DFT results

Fe5Pt4Pd (101) surface (P4/mmm), 10.6 Å thick film; HSE06 (remark: doubtful: it includes the strain energy of another functional's geometry); E_surf: 1.9 J/m^2
Cu2HgSnTe4 (I-42m), lead incorporated on the tin sublattice, 1 of 4 replaced; MACE-MPA-0 (machine-learned potential); substitution energy E_sub: 0.4 eV
ZrInSb2 (Amm2), titanium incorporated on the zirconium sublattice, 1 of 6 replaced; r2SCAN; substitution energy E_sub: 1.1 eV
NbMoCN (P-6m2), neutral Nb-on-Mo antisite, 32-atom cell, from the pure elements; r2SCAN; E_form: -0.9 eV
Cd2SSe (110) surface (I-42d), 4.2 Å thick film; HISS; calculated bandgap energy: 3.3 eV
V6Mo (11-20) surface (R-3), 11.1 Å thick film; SCAN+rVV10; vacuum work function: 4.3 eV
lutetium orthotantalate (LuTaO4) (C2/m), (001) surface plane, 13.4 Å thick film; MACE-MPA-0 (machine-learned potential); E_surf: 1.2 J/m^2
Pb3CdSn3Te7 (P1), neutral lead monovacancy (site 2 of 3), 28-atom simulation cell, with respect to the elemental phases; r2SCAN+SOC (remark: doubtful: it includes the strain energy of another functional's geometry); E_form: 1.1 eV